dysprosium-doped ZrO<sub>2</sub> in the polar Pca2_1 phase, Dy on 6.25% of cation sites with compensating V_O on 1.56% of O sites, fully relaxed, single Zr<sub>30</sub>Dy<sub>2</sub>O<sub>63</sub> SQS by HSE06 (remark: not checked against measurements) => lattice constant a 5.282 Å, lattice constant b 5.075 Å, lattice constant c 5.113 Å
Ca2Zn3Sn6 [Cmcm], axes c < a < b by r2SCAN => lattice constant a 6.365 Å, lattice constant b 26.733 Å, lattice constant c 6.362 Å
wz-Al<sub>0.75</sub>Sc<sub>0.25</sub>N:Mg,Zr with 4.17% Mg and 4.17% Zr as percentages of all cation sites, fully relaxed, single Al<sub>32</sub>Sc<sub>12</sub>Zr<sub>2</sub>Mg<sub>2</sub>N<sub>48</sub> SQS by LDA (remark: not checked against measurements) => lattice constant a 3.240 Å, lattice constant c 4.938 Å
polar orthorhombic (Pca21) HfO2 with Sn on 6.25% of the cation sites, (001) film at +2% biaxial strain, one quasi-random Hf30Sn2O64 cell by PBEsol (remark: not checked against measurements) => lattice constant a 5.339 Å, lattice constant b 5.117 Å, lattice constant c 4.994 Å
wurtzite AlN with In on 41.7% of the cation sites, stress-free, one quasi-random Al28In20N48 cell by r2SCAN+rVV10 (remark: not checked against measurements) => lattice constant a 3.277 Å, lattice constant c 5.288 Å
rock salt AlN with Ca on 16.7% of the cation sites and Hf on 16.7% of the cation sites, stress-free, one quasi-random Al32Ca8Hf8N48 cell by r2SCAN (remark: not checked against measurements) => lattice constant a 4.348 Å
w-AlN:Sc with Sc at 50% of cation sites, fully relaxed, single Al<sub>24</sub>Sc<sub>24</sub>N<sub>48</sub> SQS by HSE06 => lattice constant a 3.382 Å, lattice constant c 4.832 Å
polar orthorhombic (Pca21) ZrO2 with S on 6.25% of the anion sites, relaxed lattice, Zr<sub>32</sub>O<sub>60</sub>S<sub>4</sub> simulation cell by LDA (remark: not checked against measurements) => lattice constant a 5.265 Å, lattice constant b 5.098 Å, lattice constant c 5.042 Å
polar orthorhombic (Pca21) HfO2 with La on 6.25% of the cation sites and compensating vacancies on 1.56% of the O sites, (001) film at -2% biaxial strain, one quasi-random Hf30La2O63 cell by r2SCAN+rVV10 (remark: not checked against measurements) => lattice constant a 5.158 Å, lattice constant b 4.943 Å, lattice constant c 5.160 Å
w-AlN:In with In at 33.3% of cation sites, (0001) growth plane, -1% biaxial strain, disorder represented by a single quasi-random Al<sub>32</sub>In<sub>16</sub>N<sub>48</sub> supercell by r2SCAN+rVV10 (remark: not checked against measurements) => lattice constant a 3.209 Å, lattice constant c 5.258 Å
NaCl-type Al<sub>0.75</sub>Sc<sub>0.25</sub>N with Hf on 6.25% of cation sites, compensated by 2.08% cation-site vacancies, fully relaxed, single Al<sub>32</sub>Sc<sub>12</sub>Hf<sub>3</sub>N<sub>48</sub> SQS by LDA (remark: not checked against measurements) => lattice constant a 4.177 Å
Ga-doped rutile TiO<sub>2</sub> with 2 Ga replacing Ti and 1 O vacancy per 8 formula units, most stable candidate in the search, 0% biaxially strained (110) layer with Cm symmetry, rutile prototype axes with b ≥ a by r2SCAN+rVV10 (remark: not checked against measurements; for one orientation of the dopants) => lattice constant a 4.581 Å, lattice constant b 4.581 Å, lattice constant c 2.974 Å, volume per formula unit 31.19 Å³, largest deviation of a cell angle from 90° 1.8 degrees
polar orthorhombic (Pca21) HfO2 with Cr on 18.8% of the cation sites and compensating vacancies on 4.69% of the O sites, stress-free, one quasi-random Hf26Cr6O61 cell by HSE06 (remark: not checked against measurements) => lattice constant a 5.201 Å, lattice constant b 5.016 Å, lattice constant c 5.046 Å
Al-doped rutile TiO<sub>2</sub> with 2 Al replacing Ti and 1 O vacancy per 16 formula units, most energetically favorable configuration examined, (101) film with -1% biaxial misfit strain, symmetry P1, ideal rutile parent-cell axes by LDA (remark: not checked against measurements; the rutile cell can't hold a distortion that may lower it; for one orientation of the dopants) => lattice constant a 4.514 Å, lattice constant b 4.491 Å, lattice constant c 2.920 Å, volume per formula unit 29.59 Å³, largest deviation of a cell angle from 90° 1.0 degrees
yttrium-doped HfO<sub>2</sub> in the polar Pca2_1 phase, Y on 6.25% of cation sites with compensating V_O on 1.56% of O sites, (001) growth plane, -1% biaxial strain, disorder represented by a single quasi-random Hf<sub>30</sub>Y<sub>2</sub>O<sub>63</sub> supercell by r2SCAN (remark: not checked against measurements) => lattice constant a 5.208 Å, lattice constant b 4.995 Å, lattice constant c 5.121 Å
w-Al<sub>0.75</sub>Sc<sub>0.25</sub>N:La with La at 8.33% of cation sites, (0001) growth plane, -1% biaxial strain, disorder represented by a single quasi-random Al<sub>32</sub>Sc<sub>12</sub>La<sub>4</sub>N<sub>48</sub> supercell by PBEsol (remark: not checked against measurements) => lattice constant a 3.264 Å, lattice constant c 5.130 Å
B32 lithium aluminide by RPBE => lattice constant a 6.4137 Å; vs experiment: a = 6.37 Å (NaTl type, 300 K)
w-AlN:La with La at 16.7% of cation sites, (0001) growth plane, +2% biaxial strain, disorder represented by a single quasi-random Al<sub>40</sub>La<sub>8</sub>N<sub>48</sub> supercell by r2SCAN (remark: not checked against measurements) => lattice constant a 3.316 Å, lattice constant c 5.130 Å
layered hexagonal Ga<sub>0.75</sub>Sc<sub>0.25</sub>N alloyed with In (8.33% of the cation sublattice), flat layers imposed, fully relaxed, single Ga<sub>32</sub>Sc<sub>12</sub>In<sub>4</sub>N<sub>48</sub> SQS by LDA (remark: not checked against measurements) => lattice constant a 3.421 Å, lattice constant c 4.557 Å
delta-hafnium(III) nitride by PBEsol => lattice constant a 4.502 Å; vs experiment: a = 4.524 Å (B1 (NaCl))
w-Ga<sub>0.75</sub>Sc<sub>0.25</sub>N:In with In at 4.17% of cation sites, fully relaxed, single Ga<sub>34</sub>Sc<sub>12</sub>In<sub>2</sub>N<sub>48</sub> SQS by HSE06 (remark: not checked against measurements) => lattice constant a 3.286 Å, lattice constant c 5.225 Å
wz-GaN:Mg,W with 37.5% Mg and 12.5% W as percentages of all cation sites, fully relaxed, single Ga<sub>24</sub>Mg<sub>18</sub>W<sub>6</sub>N<sub>48</sub> SQS by r2SCAN (remark: not checked against measurements) => lattice constant a 3.304 Å, lattice constant c 5.213 Å
wz-AlN:Zn,Si with 25% Zn and 25% Si as percentages of all cation sites, fully relaxed, single Al<sub>24</sub>Zn<sub>12</sub>Si<sub>12</sub>N<sub>48</sub> SQS by PBEsol (remark: not checked against measurements) => lattice constant a 3.101 Å, lattice constant c 5.015 Å
B2 ScAl by PBEsol => lattice constant a 3.345 Å; vs experiment: a = 3.45 Å (CsCl type, 298 K)
polar orthorhombic (Pca21) ZrO2 with Se on 6.25% of the anion sites, stress-free, Zr32O60Se4 cell by LDA (remark: not checked against measurements) => lattice constant a 5.292 Å, lattice constant b 5.088 Å, lattice constant c 5.113 Å
Y,F-codoped polar orthorhombic ZrO<sub>2</sub> (Pca2₁) with Y on 12.5% of cation sites and F on 6.25% of anion sites, fully relaxed, single Zr<sub>28</sub>Y<sub>4</sub>O<sub>60</sub>F<sub>4</sub> SQS by PBEsol (remark: not checked against measurements) => lattice constant a 5.282 Å, lattice constant b 5.090 Å, lattice constant c 5.125 Å
perovskite SrTiO<sub>3</sub> with 1 Ti replaced by C in a supercell of 8 formula units, stress-free, space group P1, pseudocubic axes a ≤ b ≤ c by LDA (remark: not checked against measurements) => lattice constant a 3.855 Å, lattice constant b 3.865 Å, lattice constant c 3.867 Å, volume per formula unit 57.61 Å³, mean bond angle at the anions that join octahedra 166.7 degrees, largest deviation of a cell angle from 90° 0.8 degrees
layered hexagonal ZnO alloyed with Ca (4.17% of the cation sublattice), flat layers imposed, fully relaxed, single Zn<sub>46</sub>Ca<sub>2</sub>O<sub>48</sub> SQS by r2SCAN (remark: not checked against measurements) => lattice constant a 3.439 Å, lattice constant c 4.485 Å
wz-Al<sub>0.75</sub>Sc<sub>0.25</sub>N:Ca,Zr with 2.08% Ca and 2.08% Zr as percentages of all cation sites, fully relaxed, single Al<sub>34</sub>Sc<sub>12</sub>ZrCaN<sub>48</sub> SQS by HSE06 (remark: not checked against measurements) => lattice constant a 3.245 Å, lattice constant c 5.019 Å
zinc blende GaN with B on 8.33% of the cation sites, stress-free, one quasi-random Ga44B4N48 cell by r2SCAN (remark: not checked against measurements) => lattice constant a 4.426 Å
w-Al<sub>0.67</sub>Sc<sub>0.33</sub>N:Y with Y at 2.08% of cation sites, fully relaxed, single Al<sub>31</sub>Sc<sub>16</sub>YN<sub>48</sub> SQS by HSE06 (remark: not checked against measurements) => lattice constant a 3.278 Å, lattice constant c 5.001 Å
wz-AlN:Zn,Zr with 25% Zn and 25% Zr as percentages of all cation sites, fully relaxed, single Al<sub>24</sub>Zn<sub>12</sub>Zr<sub>12</sub>N<sub>48</sub> SQS by HSE06 (remark: not checked against measurements) => lattice constant a 3.295 Å, lattice constant c 5.061 Å